Computed values

Formula & Space group & System & Functional & Result \\
\hline
monoclinic Ni$_{3}$W & P2$_{1}$/m & - & MACE-MPA-0 (machine-learned potential) & incompressibility 242 GPa \\
tetragonal ZnLiTlS$_{2}$ & I$\bar{4}$m2 & - & PET-MAD-S 1.6 (machine-learned potential) & formation enthalpy -0.98 eV/atom \\
orthorhombic In$_{2}$Ag$_{2}$Au$_{7}$ & Immm & - & MACE-MPA-0 (machine-learned potential) & formation enthalpy -0.11 eV/atom \\
monoclinic Sn$_{4}$Ir$_{3}$ & C2/m & -3.6% uniaxial strain along [100] & DFT (LDA) & computed bandgap 0.00 eV \\